DFT results

r2SCAN+U gives Mg6ZnVO8 (space group P4/mmm) an isochoric specific heat at 298 K of 0.776 J/(g K).

r2SCAN with spin–orbit coupling gives hole transport in ordered Mg<sub>0.5</sub>Cd<sub>0.5</sub>Se (space group P-4m2) a highest power factor over relaxation time (300 K) of 9.0 ×10¹⁰ W/(m K² s), a highest power factor over relaxation time (600 K) of 31 ×10¹⁰ W/(m K² s) and a highest power factor over relaxation time (900 K) of 57 ×10¹⁰ W/(m K² s).

DFT-HSE06 predicts that Ba<sub>3</sub>AlHO<sub>4</sub> (space group Pnma) has an electronic permittivity of 3.55, a refractive index of 1.88, a birefringence of 0.025, a reflectance below the gap of 0.094 and an electronic polarisability of 17.0 Å³ per formula unit.

DFT-r2SCAN predicts that Ba<sub>2</sub>Ta<sub>2</sub>O<sub>7</sub> (space group Cmcm) (at 300 kelvin) has a median free path (heat carriers) of 7.5 nm, a median speed (heat carriers) of 2.6 km/s and a median lifetime (heat carriers) of 3.3 ps.

DFT-r2SCAN predicts that La4Cu6MnS10 (space group P-1) has an isochoric specific heat at 298 K of 0.373 J/(g K).

HSE06 with spin–orbit coupling gives free carriers (electrons) in Pt<sub>5</sub>GaP (space group P4/mmm) a highest power factor over relaxation time (300 K) of 0.26 ×10¹⁰ W/(m K² s), a highest power factor over relaxation time (600 K) of 1.0 ×10¹⁰ W/(m K² s) and a highest power factor over relaxation time (900 K) of 2.4 ×10¹⁰ W/(m K² s).

r2SCAN+rVV10 gives Cu<sub>3</sub>TaTe<sub>3</sub>Se (space group R3m) a volume of 24.8 Å³ per atom.

HSE06 with spin–orbit coupling predicts that hole transport in Y<sub>2</sub>ZrO<sub>5</sub> (space group Pnma) has a highest power factor over relaxation time (with a coefficient of at least 100 microvolt per K, 300 K) of 8.8 ×10¹⁰ W/(m K² s).

r2SCAN with spin–orbit coupling predicts that hole transport in LuAlO<sub>3</sub> (space group Imma) has a highest power factor over relaxation time (300 K) of 16 ×10¹⁰ W/(m K² s), a highest power factor over relaxation time (600 K) of 32 ×10¹⁰ W/(m K² s) and a highest power factor over relaxation time (900 K) of 43 ×10¹⁰ W/(m K² s).

r2SCAN with spin–orbit coupling gives BiP<sub>5</sub> (space group P2<sub>1</sub>/m) (remark: The undoped crystal's own electrons and holes change the coefficient by 10 μV/K or more up to 10²⁰ per cm³ at 300 K, up to 10²⁰ at 600 K and up to 10²⁰ at 900 K, and the second set's often at heavier doping and lower temperature too. Those values, of which some even have their sign reversed, hang on the overlap, and on giving electrons and holes the same relaxation time. r2SCAN can close a real gap. HSE06 gives these bands no gap) a undoped Seebeck coefficient (300 K) of -11 μV/K, a undoped Seebeck coefficient (600 K) of -8 μV/K and a undoped Seebeck coefficient (900 K) of -3 μV/K.

r2SCAN+rVV10 gives In<sub>2</sub>SnTe (space group I-42d) a rms displacement along one axis at 0 K (In) of 0.047 Å, a rms displacement along one axis at 0 K (Sn) of 0.044 Å and a rms displacement along one axis at 0 K (Te) of 0.043 Å.

HSE06 with spin–orbit coupling predicts that hole transport in RbC<sub>4</sub>N<sub>5</sub> (space group P2<sub>1</sub>/c) (remark: The holes are so heavy that they may hop rather than move in bands, which the calculation assumes) has a highest power factor over relaxation time (300 K) of 2.0 ×10¹⁰ W/(m K² s), a highest power factor over relaxation time (600 K) of 1.7 ×10¹⁰ W/(m K² s) and a highest power factor over relaxation time (900 K) of 1.4 ×10¹⁰ W/(m K² s).

DFT-r2SCAN gives Nd<sub>3</sub>AgSiS<sub>7</sub> (space group P6<sub>3</sub>) (at 600 kelvin) a cubic forces at classical thermal displacements percent of harmonic of 24, a four phonon percent of heat carrying phonons scattering of 11 and a tunnelling percent of conductivity of 21.

r2SCAN+rVV10 gives Sr3Se2S (space group P-3m1) (at 300 K) a lattice thermal conductivity of 8.6 W/(m K), an isotopically pure lattice thermal conductivity of 8.8 W/(m K), a lattice thermal conductivity in 100 nm grains of 5.7 W/(m K), a lattice thermal diffusivity of 6.3 mm²/s, an isochoric heat capacity of 1.36 MJ/(m³ K) and a heat capacity weighted anharmonic linewidth percent of frequency of 0.83.

DFT-r2SCAN gives Ce<sub>3</sub>MnGaS<sub>7</sub> (space group P6<sub>3</sub>) a formation energy of -1.90 eV per atom.

r2SCAN+rVV10 gives LaI3 (space group Cmcm) a rms displacement along one axis at 0 K (La) of 0.040 Å and a rms displacement along one axis at 0 K (I) of 0.044 Å.